Simulation summary

Formula	System	Method	Remark	NQCC C_Q for ¹⁷O [MHz]
amorphous phase of InGaZnO₄ (3 K/ps quench)	O atom (bonded to 1 In, 1 Ga and 1 Zn; 3.18 Å from the defect) at an O vacancy holding one H (charge +1; as H on metal; the missing O was bonded to 3 In and 1 Zn; nearest metals In at 2.1 Å, In at 2.1 Å, In at 2.5 Å, Zn at 2.7 Å and Ga at 3.1 Å)	LAK on r2SCAN geometries	such values missed their lab check; a learned potential made the glass	4.12